First-principles data

With GGA-PBE, we obtain for hexagonal BaAgSb (space group P63/mmc, no. 194) a net magnetic moment of 0.00 μB per atom.